Calculated properties

| crystal | space group | system | method | volume [Å³ per atom] |
|---|---|---|---|---|
| pentacopper silicide | P-62m, #189 | -1% uniaxial strain along [11-20] | HSE | 11.9 |
| Nb6CN5 | Amm2 | - | PET-MAD-S 1.6 (machine-learned potential) | 11.6 |